crystal  space group  case  functional  remark  result
orthorhombic Si2N2O  No. 36  Si-site Al next to Si-site Al, charge -1, spin 1/2, about C1 symmetry, nucleus: N with 1 Si at 1.73 Å and 2 Al at 1.87 to 1.88 Å, with the most spin  DD-PBE0 on HSE06 geometries  -  a_iso(¹⁴N) 24.1 MHz; axial part b of the ¹⁴N hyperfine interaction (A∥ = a_iso + 2b) 39.2 MHz; ¹⁴N quadrupole coupling constant e²qQ/h 5.75 MHz; atomic spin population (Voronoi partitioning) 0.862 electrons
GaN  -  Ru interstitial defect, charge +1, spin 1/2, about Cs symmetry, nucleus: N with 4 Ga at 1.92 to 2.03 Å and 1 Ru at 2.50 Å, 2.5 Å from the atom with the most spin  HSE06 hybrid DFT  this charge is never the stable one  a_iso(¹⁴N) 60.8 MHz; axial part b of the ¹⁴N hyperfine interaction (A∥ = a_iso + 2b) 5.61 MHz; atomic spin population (Voronoi partitioning) 0.125 electrons; integrated s spin density inside the atomic PAW sphere 0.020 electrons; p-orbital spin population in the atom's PAW sphere 0.077 electrons
beta-Si3N4  No. 176  Si-site Ag, charge -2, spin 1/2, about Cs symmetry, nucleus: N with 3 Si at 1.72 to 1.75 Å, 4.58 Å from the atom with the most spin  HSE06 hybrid DFT  -  a_iso(¹⁴N) 5.73 MHz; axial part b of the ¹⁴N hyperfine interaction (A∥ = a_iso + 2b) 1.58 MHz; ¹⁴N quadrupole coupling constant e²qQ/h -2.24 MHz; EFG asymmetry parameter η 0.18; atomic spin population (Voronoi partitioning) 0.028 electrons; integrated s spin density inside the atomic PAW sphere 0.002 electrons
AlN  -  vacant Al site next to N-site S, charge +1, spin 3/2, about Cs symmetry, nucleus: N with 3 Al at 1.88 to 1.90 Å, with the most spin, mean of 3 alike  DD-PBE0 on HSE06 geometries  the ground state is unsure  a_iso(¹⁴N) 9.56 MHz; axial part b of the ¹⁴N hyperfine interaction (A∥ = a_iso + 2b) 12.4 MHz; ¹⁴N quadrupole coupling constant e²qQ/h 5.39 MHz; atomic spin population (Voronoi partitioning) 0.811 electrons
MgO  -  O-site N next to O-site N, charge +1, spin 1/2, about D2h symmetry, nucleus: N with 1 N at 1.47 Å and 4 Mg at 1.97 to 2.25 Å, part of the defect and with the most spin, mean of 2 alike  HSE06 hybrid DFT  this charge is never the stable one  a_iso(¹⁴N) 13.2 MHz; axial part b of the ¹⁴N hyperfine interaction (A∥ = a_iso + 2b) 22.3 MHz; ¹⁴N quadrupole coupling constant e²qQ/h -5.65 MHz; EFG asymmetry parameter η 0.72; atomic spin population (Voronoi partitioning) 0.425 electrons; integrated s spin density inside the atomic PAW sphere 0.010 electrons
h-BN  No. 194  H interstitial defect next to N-site O, at the measured lattice, charge +1, spin 1/2, about Cs symmetry, nucleus: N with 3 B at 1.44 to 1.46 Å, 2.16 Å from the atom with the most spin, mean of 2 alike  HSE06 hybrid DFT  -  a_iso(¹⁴N) 12.4 MHz; axial part b of the ¹⁴N hyperfine interaction (A∥ = a_iso + 2b) 7.74 MHz; ¹⁴N quadrupole coupling constant e²qQ/h 0.74 MHz; EFG asymmetry parameter η 0.58; atomic spin population (Voronoi partitioning) 0.138 electrons; integrated s spin density inside the atomic PAW sphere 0.006 electrons